Within r²SCAN on r²SCAN+rVV10 geometries, the reaction Sr-O + HCl → Sr-Cl + H-O of one molecule with one Sr-O bond in amorphous-phase SrTiO3 (at one 2.5 Å bond picked as typical, with the attacked Sr bonded to 8 O, and the leaving O to 1 Ti and 3 Sr at angles of 94°, 106° and 114° to the bond) (remark: the same calculation in r2SCAN+rVV10 missed its lab check on reaction energies; a learned potential made the glass; other bonds change too; the search is unsure in glasses with a metal; the molecule falls apart with no barrier; the attacked bond doesn't fully break) is found to have a product-state energy with the free molecule plus empty glass as the zero of energy (negative = more stable) of -0.11 eV.
The band of the C-C stretch of CH3 bonded to C (mixed with the rock of CH3 bonded to C; symmetric N-C stretch of CH bonded to two C and N; the highest in wavenumber of 3 such; one mode per cell) at the reacting site after the step SiH3(NiPr2) → SiH3* + NiPr2* on bare Mo(110) (1.1 nm² cell) was studied in DFT (PBEsol) (remark: the product may have lower forms), where its avg. bond length (stretching bonds) equals 1.523 angstrom.
Within harmonic transition-state theory on r²SCAN+rVV10//rev-vdW-DF2, the reaction Ru(acac)2(CO)2* + O* → Ru(acac)(CO)2* + CH3C(O)2CHC(CH3)O* on Ru(10-15) precovered with 5.9 O per nm² (1.69 nm² cell, acac: acetylacetonate) (remark: the same calculation in rev-vdW-DF2 missed its lab check on clean surfaces' barriers; the layer rearranges into a higher form than its reference, and a lower one may exist; the barrier may be too high, as the path starts above the reactants' lowest state; the saddle has no imaginary mode on a rigid slab; the search may have missed a lower arrangement of the layer; DFT didn't follow the whole path; may be too fast, as any rise to the separated fragments isn't counted) is found to have a log10 of the forward rate constant in s⁻¹ at 200 °C, per site at unit coverages of -12.9, a log10 of the forward rate constant in s⁻¹ at 300 °C, per site at unit coverages of -8.5 and a log10 of the forward rate constant in s⁻¹ at 400 °C, per site at unit coverages of -5.5.
Within TASK, an O vacancy near the interface of Al2O3 on GaN(0001) (2.7 Å into the amorphous Al2O3 from interface 1, the Ga face, (0001), of GaN against Al2O3) (remark: one site in one model; shallow levels aren't counted; includes a wider rearrangement of the stack; a lower structure may be missing) is found to have a charge state stable throughout the band gap of GaN of 2 e.
A C atom (in C12H29N3Ta; bonded to N and 3 C) of the adsorbed product of the step O-H* + Ta(NtBu)(NEt2)3 → O-Ta(NtBu)(NEt2)2* + HNEt2 on amorphous Ta2O5 bearing 4.7 OH groups per square nanometer (coverage 0.79 per nm²) was studied in r²SCAN on r²SCAN+rVV10 geometries (remark: one small patch, and a learned potential made the glass; the surface is metastable, as it has a lower form; the product may have lower forms), where its net Bader charge of the carbon atom in the ground state equals 0.49 e, its net Bader charge of the core-ionized carbon atom, core-hole charge included equals -0.66 e and its number of electrons gained by the adsorbate on core-hole formation from Bader analysis, which overestimates the charge transfer equals 0.12.
A Zn atom (bonded to 4 O at 1.94 to 2.03 Å) in amorphous InGaZnO_x (In/Ga/Zn molar ratio 1/4/1) (defect-free, quenched sample 6) was studied in r²SCAN with semicore states (remark: such values missed their lab check; a learned potential made the glass), where its ⁶⁷Zn quadrupolar coupling constant C_Q equals -18.2 MHz.
gaseous LaCl2(OtBu) (name: (tert-butoxo)dichlorolanthanum) was studied in binary-encounter-Bethe (BEB) theory on G0W0 levels//ωB97X-D3(BJ) (remark: not checked against measurements), where its ⟨σ_ion v⟩ for Maxwellian electrons at kT_e = 2 eV equals 6.1e-16 m³/s, its ⟨σ_ion v⟩ for Maxwellian electrons at kT_e = 3 eV equals 5.4e-15 m³/s, its ⟨σ_ion v⟩ for Maxwellian electrons at kT_e = 5 eV equals 3.6e-14 m³/s and its ⟨σ_ion v⟩ for Maxwellian electrons at kT_e = 10 eV equals 1.9e-13 m³/s.
Within TASK on r²SCAN geometries, AlP (space group F-43m) doped with 7.6×10²⁰ cm⁻³ S occupying 3.12% of the P sublattice (periodic array of neutral dopants, at the undoped r2SCAN lattice, no spin-orbit coupling) (remark: not checked against measurements) is found to have a dopant scattering strength for electrons 0.00 eV from the band edge at scattering vector 1.15 Å⁻¹, as rms matrix element times cell volume of 54 eV Å³.
Within HSE06 on r²SCAN geometries, an In atom (bonded to 6 O; 3.53 Å from the defect) at an O vacancy (charge +2; the missing O was bonded to 2 In and 1 Ga; nearest metals In at 2.0 Å, Ga at 2.1 Å, Ga at 2.5 Å, In at 2.7 Å and Ga at 3.3 Å) in amorphous InGaZnO4 (cooled at 3 K/ps) (remark: such values missed their lab check, which had only other elements; a learned potential made the glass) is found to have a nuclear quadrupole interaction constant C_Q(¹¹⁵In) of -116 MHz.
The reaction CH3* + H* → CH4(g) (recombinative desorption) at facing atoms of two dimer rows (Ge-CH3 and Ge-H) on otherwise H-covered Ge(001)-2×1 (2.56 nm² cell) was studied in HSE06-D3(BJ)//r²SCAN+rVV10 (remark: r2SCAN+rVV10 missed its lab check on barriers), where its barrier height equals 2.41 eV and its activation energy of the reverse reaction starting from the adsorbed products equals 1.21 eV.
Within PBEsol on rescaled r²SCAN geometries, a free-standing 0.44 nm diameter [0001] nanowire of Pd2Al3 (space group P-3m1) (5 atoms per repeat, as Al3Pd2, 300 K, current along the wire) (remark: not checked against measurements) is found to have a ballistic conductance for a Fermi level shift of -0.2 eV of 1.78 G₀, a ballistic conductance for a Fermi level shift of -0.1 eV of 1.08 G₀, a ballistic conductance for a Fermi level shift of +0.1 eV of 1.91 G₀ and a ballistic conductance for a Fermi level shift of +0.2 eV of 1.85 G₀.
Within harmonic transition-state theory on optB88-vdW//rev-vdW-DF2, the reaction HCOOH* → HCO* + OH* on Ir(111) precovered with 2.9 PF3 per nm² (1.03 nm² cell) (remark: the same calculation in rev-vdW-DF2 missed its lab check on clean surfaces' barriers) is found to have a decadic logarithm of the forward rate coefficient in s⁻¹ at 200 °C of 7.3, a decadic logarithm of the forward rate coefficient in s⁻¹ at 300 °C of 8.1, a decadic logarithm of the forward rate coefficient in s⁻¹ at 400 °C of 8.6 and a log10 of the backward rate constant in site⁻¹ s⁻¹ at 300 °C and unit coverages of 9.9.